DFT results

Within r²SCAN, TaMn12 (Fmm2) is found to have a ħω_p of 1.71 eV, a v$_F$,rms of 1.52 ×10⁵ m/s, a product of resistivity and mean free path of 28.1 ×10⁻¹⁶ Ω m², a minimum plasma frequency of 1.12 eV, a largest intraband plasma frequency of 2.09 eV and a ρλ product along the best axis of 18.8 ×10⁻¹⁶ Ω m². Within r²SCAN+rVV10, IrTh$_2$Br$_2$ (R$\bar{3}$m) is found to have a ħω_p of 2.41 eV, a v$_F$,rms of 3.49 ×10⁵ m/s, a product of resistivity and mean free path of 29.9 ×10⁻¹⁶ Ω m², a minimum plasma frequency of 0.44 eV, a largest intraband plasma frequency of 2.94 eV and a ρλ product along the best axis of 20.2 ×10⁻¹⁶ Ω m². Within r²SCAN, AuPtMgLa (R3m) is found to have a ħω_p of 4.49 eV, a v$_F$,rms of 6.42 ×10⁵ m/s, a product of resistivity and mean free path of 17.1 ×10⁻¹⁶ Ω m², a minimum plasma frequency of 3.44 eV, a largest intraband plasma frequency of 4.94 eV and a ρλ product along the best axis of 14.4 ×10⁻¹⁶ Ω m². Within r²SCAN, Mo$_6$Nb$_5$Ti (Immm) is found to have a ħω_p of 7.03 eV, a v$_F$,rms of 6.44 ×10⁵ m/s, a product of resistivity and mean free path of 7.02 ×10⁻¹⁶ Ω m², a minimum plasma frequency of 6.50 eV, a largest intraband plasma frequency of 7.67 eV and a ρλ product along the best axis of 6.02 ×10⁻¹⁶ Ω m². Within r²SCAN, Ni$_4$Pu (C2/m) is found to have a ħω_p of 2.43 eV, a v$_F$,rms of 1.77 ×10⁵ m/s, a product of resistivity and mean free path of 20.0 ×10⁻¹⁶ Ω m², a minimum plasma frequency of 2.08 eV, a largest intraband plasma frequency of 2.75 eV and a ρλ product along the best axis of 16.1 ×10⁻¹⁶ Ω m². Within r²SCAN, CoMnY (Imma) is found to have a ħω_p of 3.21 eV, a v$_F$,rms of 3.18 ×10⁵ m/s, a product of resistivity and mean free path of 17.7 ×10⁻¹⁶ Ω m², a minimum plasma frequency of 2.92 eV, a largest intraband plasma frequency of 3.51 eV and a ρλ product along the best axis of 14.0 ×10⁻¹⁶ Ω m². Within r²SCAN, Ga$_2$InRhSc$_3$Ge$_2$ (Amm2) is found to have a ħω_p of 2.67 eV, a v$_F$,rms of 4.17 ×10⁵ m/s, a product of resistivity and mean free path of 29.9 ×10⁻¹⁶ Ω m², a minimum plasma frequency of 2.63 eV, a largest intraband plasma frequency of 2.75 eV and a ρλ product along the best axis of 24.4 ×10⁻¹⁶ Ω m². AuPd$_8$Sr$_3$ (R$\bar{3}$m) was studied in r²SCAN, where its ħω_p equals 2.57 eV, its v$_F$,rms equals 3.05 ×10⁵ m/s, its product of resistivity and mean free path equals 28.2 ×10⁻¹⁶ Ω m², its minimum plasma frequency equals 1.82 eV, its largest intraband plasma frequency equals 2.87 eV and its ρλ product along the best axis equals 22.7 ×10⁻¹⁶ Ω m². V$_6$BC$_3$ (P2$_1$/m) was studied in r²SCAN, where its ħω_p equals 2.41 eV, its v$_F$,rms equals 2.06 ×10⁵ m/s, its product of resistivity and mean free path equals 19.0 ×10⁻¹⁶ Ω m², its minimum plasma frequency equals 2.27 eV, its largest intraband plasma frequency equals 2.51 eV and its ρλ product along the best axis equals 17.6 ×10⁻¹⁶ Ω m². Al$_9$IrSr (P6$_3$/mmc) was studied in r²SCAN, where its ħω_p equals 3.86 eV, its v$_F$,rms equals 5.54 ×10⁵ m/s, its product of resistivity and mean free path equals 20.6 ×10⁻¹⁶ Ω m², its minimum plasma frequency equals 3.76 eV, its largest intraband plasma frequency equals 4.06 eV and its ρλ product along the best axis equals 18.3 ×10⁻¹⁶ Ω m². Within r²SCAN, Ni$_6$La$_{12}$Ca (Im$\bar{3}$) is found to have a ħω_p of 2.11 eV, a v$_F$,rms of 1.92 ×10⁵ m/s, a product of resistivity and mean free path of 23.5 ×10⁻¹⁶ Ω m² and a transport spin polarisation of -10 %. Ni$_6$CoCr$_2$ (Fmmm) was studied in r²SCAN, where its ħω_p equals 3.34 eV, its v$_F$,rms equals 2.12 ×10⁵ m/s, its product of resistivity and mean free path equals 10.9 ×10⁻¹⁶ Ω m², its minimum plasma frequency equals 3.12 eV, its largest intraband plasma frequency equals 3.56 eV and its ρλ product along the best axis equals 10.2 ×10⁻¹⁶ Ω m². Within r²SCAN, Ga$_4$FeMg (Pmma) is found to have a ħω_p of 3.03 eV, a v$_F$,rms of 4.84 ×10⁵ m/s, a product of resistivity and mean free path of 28.2 ×10⁻¹⁶ Ω m², a minimum plasma frequency of 2.12 eV, a largest intraband plasma frequency of 3.97 eV and a ρλ product along the best axis of 16.5 ×10⁻¹⁶ Ω m². Within r²SCAN, AlNi$_2$Ba$_2$ (C2/c) is found to have a ħω_p of 2.47 eV, a v$_F$,rms of 3.35 ×10⁵ m/s, a product of resistivity and mean free path of 30.1 ×10⁻¹⁶ Ω m², a minimum plasma frequency of 1.71 eV, a largest intraband plasma frequency of 3.25 eV and a ρλ product along the best axis of 19.5 ×10⁻¹⁶ Ω m². Within r²SCAN, Sc$_3$SiC (Cmcm) is found to have a ħω_p of 2.86 eV, a v$_F$,rms of 3.56 ×10⁵ m/s, a product of resistivity and mean free path of 25.6 ×10⁻¹⁶ Ω m², a minimum plasma frequency of 1.35 eV, a largest intraband plasma frequency of 4.44 eV and a ρλ product along the best axis of 11.9 ×10⁻¹⁶ Ω m². Na2CuSb2 (C2/m) was studied in r²SCAN+rVV10, where its ħω_p equals 3.11 eV, its v$_F$,rms equals 5.54 ×10⁵ m/s, its product of resistivity and mean free path equals 29.1 ×10⁻¹⁶ Ω m², its minimum plasma frequency equals 2.28 eV, its largest intraband plasma frequency equals 3.81 eV and its ρλ product along the best axis equals 20.1 ×10⁻¹⁶ Ω m². Within r²SCAN, CaPdGa (P-62m) is found to have a ħω_p of 4.69 eV, a v$_F$,rms of 5.58 ×10⁵ m/s, a product of resistivity and mean free path of 13.5 ×10⁻¹⁶ Ω m², a minimum plasma frequency of 4.42 eV, a largest intraband plasma frequency of 4.82 eV and a ρλ product along the best axis of 13.1 ×10⁻¹⁶ Ω m². Within r²SCAN, Ga$_2$Pt$_4$Sr (P4$_2$/mnm) is found to have a ħω_p of 4.75 eV, a v$_F$,rms of 6.42 ×10⁵ m/s, a product of resistivity and mean free path of 14.7 ×10⁻¹⁶ Ω m², a minimum plasma frequency of 3.46 eV, a largest intraband plasma frequency of 6.62 eV and a ρλ product along the best axis of 7.84 ×10⁻¹⁶ Ω m². Within r²SCAN, GaVTiC (P$\bar{3}$m1) is found to have a ħω_p of 2.64 eV, a v$_F$,rms of 3.21 ×10⁵ m/s, a product of resistivity and mean free path of 25.0 ×10⁻¹⁶ Ω m², a minimum plasma frequency of 2.49 eV, a largest intraband plasma frequency of 2.71 eV and a ρλ product along the best axis of 23.8 ×10⁻¹⁶ Ω m². PtPd$_8$CaSr$_2$ (R$\bar{3}$m) was studied in r²SCAN, where its ħω_p equals 2.81 eV, its v$_F$,rms equals 2.69 ×10⁵ m/s, its product of resistivity and mean free path equals 19.8 ×10⁻¹⁶ Ω m², its minimum plasma frequency equals 2.17 eV, its largest intraband plasma frequency equals 3.07 eV and its ρλ product along the best axis equals 16.2 ×10⁻¹⁶ Ω m². Sc$_6$ZnS$_5$ (C2/m) was studied in r²SCAN, where its ħω_p equals 3.34 eV, its v$_F$,rms equals 4.75 ×10⁵ m/s, its product of resistivity and mean free path equals 21.8 ×10⁻¹⁶ Ω m², its minimum plasma frequency equals 3.17 eV, its largest intraband plasma frequency equals 3.54 eV and its ρλ product along the best axis equals 19.7 ×10⁻¹⁶ Ω m². Within r²SCAN+rVV10, Bi$_5$La$_6$Se (C2/m) is found to have a ħω_p of 2.50 eV, a v$_F$,rms of 5.86 ×10⁵ m/s, a product of resistivity and mean free path of 46.9 ×10⁻¹⁶ Ω m², a minimum plasma frequency of 2.43 eV, a largest intraband plasma frequency of 2.62 eV and a ρλ product along the best axis of 42.1 ×10⁻¹⁶ Ω m². Within r²SCAN, ZnPdScY (P4mm) is found to have a ħω_p of 4.30 eV, a v$_F$,rms of 4.89 ×10⁵ m/s, a product of resistivity and mean free path of 13.4 ×10⁻¹⁶ Ω m², a minimum plasma frequency of 3.79 eV, a largest intraband plasma frequency of 4.53 eV and a ρλ product along the best axis of 12.3 ×10⁻¹⁶ Ω m². Within r²SCAN, Cu$_2$HfY (P4/mmm) is found to have a ħω_p of 4.13 eV, a v$_F$,rms of 4.07 ×10⁵ m/s, a product of resistivity and mean free path of 12.7 ×10⁻¹⁶ Ω m², a minimum plasma frequency of 2.92 eV, a largest intraband plasma frequency of 4.61 eV and a ρλ product along the best axis of 10.3 ×10⁻¹⁶ Ω m².